Simulation summary

a mean-field microkinetic model on rev-vdW-DF2 (worse than guessing on published processes) gives thermal ALD of RhAl on Al/Rh-terminated RhAl(110) from [RhCl(PF3)2]2, then AlCl3, then H2 (doses: 10 Pa for 2 s then 100 Pa for 10 s then 100 Pa for 10 s, with 5 s purges) (remark: this model missed its lab check; growth from the precursor alone may be false; self-limited growth, off the film's composition) a net growth per cycle (GPC) of Al at 200 °C of 0.057 atoms/nm², a net growth per cycle (GPC) of Rh at 200 °C of 5.0 atoms/nm², a net growth per cycle (GPC) of Al at 300 °C of 0.11 atoms/nm², a net growth per cycle (GPC) of Rh at 300 °C of 8.0 atoms/nm², a net growth per cycle (GPC) of Al at 400 °C of 0.00 atoms/nm² and a net growth per cycle (GPC) of Rh at 400 °C of 7.6 atoms/nm².
a mean-field microkinetic model on rev-vdW-DF2 (worse than guessing on published processes) predicts that thermal ALD of Al3Ti on Al-terminated Al3Ti(110) from Ti(CH3)2Cp2, then AlH(CH3)2 (doses: 10 Pa for 2 s then 100 Pa for 10 s, with 5 s purges) (remark: this model missed its lab check; the model has no sink for the precursor's carbon, so any that stays limits growth; the cycles deposit an excess of the co-reactant's metal, with solid C favoured; the co-reactant alone keeps depositing its own metal) has a net growth per cycle (GPC) of Al at 100 °C of 2.6 atoms/nm², a net growth per cycle (GPC) of Ti at 100 °C of 0.00 atoms/nm², a net growth per cycle (GPC) of Al at 200 °C of 9300 atoms/nm², a net growth per cycle (GPC) of Ti at 200 °C of 0.00 atoms/nm², a net growth per cycle (GPC) of Al at 300 °C of 470000 atoms/nm² and a net growth per cycle (GPC) of Ti at 300 °C of 0.00 atoms/nm².
a mean-field microkinetic model on RPBE//rev-vdW-DF2 (worse than guessing on published processes) predicts that thermal ALD of Al3Ta on Al-terminated Al3Ta(110) from Ta((CH3)3CN)(N(CH3)2)3, then Al(CH3)3, then H2 (doses: 10 Pa for 2 s then 100 Pa for 10 s then 100 Pa for 10 s, with 5 s purges) (remark: this model missed its lab check; growth from the precursor alone may be false; the model has no sink for the precursor's carbon, so any that stays limits growth; the cycles deposit an excess of the co-reactant's metal; the co-reactant alone keeps depositing its own metal) has a net growth per cycle (GPC) of Al at 400 °C of 9.9 atoms/nm² and a net growth per cycle (GPC) of Ta at 400 °C of 0.00 atoms/nm².
a mean-field microkinetic model on optB88-vdW//rev-vdW-DF2 (worse than guessing on published processes) predicts that the TiF4/Al(CH3)2Cl/H2 thermal ALD process for TiAl on Al-terminated γ-TiAl(110) (doses: 10 Pa for 2 s then 100 Pa for 10 s then 100 Pa for 10 s, with 5 s purges) (remark: this model missed its lab check; saturation is unsure, as dense layers rebuild the surface; no growth of TiAl, with solid TiC favoured; that may be false, as this functional puts deposition too far uphill; not yet steady) has a net growth per cycle (GPC) of Al at 100 °C of 0.00 atoms/nm² and a net growth per cycle (GPC) of Ti at 100 °C of 0.00 atoms/nm².
a mean-field microkinetic model on rev-vdW-DF2 (worse than guessing on published processes) predicts that AB-type thermal ALD of NiAl (A = Ni(acac)2, B = AlH(CH3)2) on mixed Al/Ni-terminated NiAl(110) (doses: 10 Pa for 2 s then 100 Pa for 10 s, with 5 s purges, acac: acetylacetonate) (remark: this model missed its lab check; the model has no sink for the precursor's carbon, so any that stays limits growth; saturation is unsure, as dense layers rebuild the surface; the cycles deposit an excess of the co-reactant's metal, with solid C favoured; the co-reactant alone keeps depositing its own metal) has a net growth per cycle (GPC) of Al at 300 °C of 16 atoms/nm² and a net growth per cycle (GPC) of Ni at 300 °C of 0.11 atoms/nm².
a mean-field microkinetic model on rev-vdW-DF2 (worse than guessing on published processes) gives thermal ALD of IrAl on Al/Ir-terminated IrAl(110) from Ir(EtCp)(cod), then AlI3, then H2 (doses: 10 Pa for 2 s then 100 Pa for 10 s then 100 Pa for 10 s, with 5 s purges, cod: 1,5-cyclooctadiene) (remark: this model missed its lab check; the model has no sink for the precursor's carbon, so any that stays limits growth; no growth of IrAl; that may be false, as this functional puts deposition too far uphill; not yet steady) a net growth per cycle (GPC) of Al at 200 °C of 0.030 atoms/nm² and a net growth per cycle (GPC) of Ir at 200 °C of 0.030 atoms/nm².
a mean-field microkinetic model on r²SCAN+rVV10//rev-vdW-DF2 (worse than guessing on published processes) gives thermal ALD of CoAl on Al/Co-terminated CoAl(110) from Co(EtCp)2, then Al(CH3CH(CH2)CH3)3 (doses: 10 Pa for 2 s then 100 Pa for 10 s, with 5 s purges) (remark: this model missed its lab check; the model has no sink for the precursor's carbon, so any that stays limits growth; the slab's lower magnetic state isn't used; no growth of CoAl, with solid C favoured; that may be false, as this functional puts deposition too far uphill) a net growth per cycle (GPC) of Al at 200 °C of 0.00 atoms/nm², a net growth per cycle (GPC) of Co at 200 °C of 0.00 atoms/nm², a net growth per cycle (GPC) of Al at 300 °C of 0.00 atoms/nm², a net growth per cycle (GPC) of Co at 300 °C of 0.00 atoms/nm², a net growth per cycle (GPC) of Al at 400 °C of 0.00 atoms/nm² and a net growth per cycle (GPC) of Co at 400 °C of 0.00 atoms/nm².
a mean-field microkinetic model on optB88-vdW//rev-vdW-DF2 (worse than guessing on published processes) gives thermal ALD of CuAl2 on Al-terminated θ-CuAl2(001) from [Cu(iPr-amd)]2, then AlH(CH3)2 (doses: 10 Pa for 2 s then 100 Pa for 10 s, with 5 s purges, iPr-amd: N,N'-diisopropylacetamidinate) (remark: this model missed its lab check; the precursor already loosens a ligand as it lands; the model has no sink for the precursor's carbon, so any that stays limits growth; saturation is unsure, as dense layers rebuild the surface; the cycles deposit an excess of the co-reactant's metal, with solid AlN favoured; the co-reactant alone keeps depositing its own metal) a net growth per cycle (GPC) of Al at 300 °C of 180000 atoms/nm² and a net growth per cycle (GPC) of Cu at 300 °C of 0.00 atoms/nm².
a mean-field microkinetic model on optB88-vdW//rev-vdW-DF2 (worse than guessing on published processes) predicts that thermal ALD of RuAl on Al-terminated RuAl(100) from Ru(C6H6)(chd), then Al(N(CH3)2)3, then H2 (doses: 10 Pa for 2 s then 100 Pa for 10 s then 100 Pa for 10 s, with 5 s purges, chd: 1,3-cyclohexadiene) (remark: this model missed its lab check; growth from the precursor alone may be false; the model has no sink for the precursor's carbon, so any that stays limits growth; some by-products' volatility is assumed; the cycles deposit an excess of the co-reactant's metal, with solid C favoured; the co-reactant alone keeps depositing its own metal) has a net growth per cycle (GPC) of Al at 300 °C of 33 atoms/nm² and a net growth per cycle (GPC) of Ru at 300 °C of 0.016 atoms/nm².
a mean-field microkinetic model on r²SCAN+rVV10//rev-vdW-DF2 (worse than guessing on published processes) predicts that thermal ALD of Al3Sc on Al/Sc-terminated Al3Sc(111) from Sc(Me-amd)Cp2, then AlI3, then H2 (doses: 10 Pa for 2 s then 100 Pa for 10 s then 100 Pa for 10 s, with 5 s purges, Me-amd: N,N'-dimethylacetamidinate) (remark: this model missed its lab check; the model has no sink for the precursor's carbon, so any that stays limits growth; saturation is unsure, as dense layers rebuild the surface; no growth of Al3Sc, with solid AlN favoured; that may be false, as this functional puts deposition too far uphill) has a net growth per cycle (GPC) of Al at 100 °C of 0.00 atoms/nm², a net growth per cycle (GPC) of Sc at 100 °C of 0.00 atoms/nm², a net growth per cycle (GPC) of Al at 200 °C of 0.00 atoms/nm² and a net growth per cycle (GPC) of Sc at 200 °C of 0.00 atoms/nm².